Calculated properties

When Pd₄ZnAl₃ (P4/mmm, tetragonal) is calculated with r²SCAN, the cell volume per atom is 14.1 Å³/atom.
When YBiCu₂S₄ (P3m1, trigonal) is calculated with r²SCAN, the ρ_calc is 5.49 g/cm3, the energy relative to competing phases is 21 meV/atom and the cohesive energy is 4.21 eV per atom.
We ran r2SCAN+rVV10 with independent particles and HSE06's gap, at 589 nm on ordered Ta₀.₅Nb₀.₅Cl₄ (C2, monoclinic) and found that its Δn at 589 nm (for hν < direct E_g) is 0.481 and its n at 589 nm (for ħω < direct E_g) is 2.34.
We ran PBEsol, Reuss's bound at 300 K on Ti₂AlB₂ (Cmmm, orthorhombic) and found that its Reuss-averaged bulk modulus at room temperature (PBEsol) is 168 GPa.
We ran rev-vdW-DF2 on TiSiTe (P4/nmm) and found that its ρ_calc is 5.70 g/cm3, its energy relative to competing phases is 3 meV/atom and its density of states at the Fermi energy is 0.30 per eV per atom.
When LiCaCl3 (R-3c) is calculated with HSE, the computed smallest direct band-gap energy E_g,dir is 7.00 eV.
When LiBaP (P4/nmm) is calculated with r²SCAN, the cell volume per atom is 24.7 Å³/atom.
We ran r2SCAN, of the electrons alone, at long wavelengths on Hf₃HF₁₁ (Ibam, orthorhombic) and found that its refractive index is 1.794 and its birefringence Δn is 0.428.
We ran DFT-LDA on Cu₈Zn₁₅Te₆ (P4̄m2, tetragonal) and found that its cell volume per atom is 18.0 Å³/atom.
When Tl₂WO₃(TeO₃) (R3m, rhombohedral) is calculated with r²SCAN, the ε_∞ (r2SCAN) is 4.99.
We ran a calculation of effective masses (r2SCAN on HSE06's structure, without spin-orbit coupling) on alpha-Zr₂N₂S and found that its average hole effective mass is 0.50 m0, its electron effective mass for density of states calculations is 0.73 m0, its lightest principal electron mass is 0.35 m0, its heaviest principal electron mass is 0.82 m0, its vertical energy gap from the conduction band edge to the next band up is 1.98 eV and its density of states effective mass of holes m_dh is 0.48 m0.
When Cs2BaF4 (I4/mmm) is calculated with r2SCAN+rVV10, the lowest optical phonon frequency at Γ is -63 1/cm and the wavenumber of the highest vibrational mode at the Brillouin zone center with TO–LO splitting is 391 1/cm.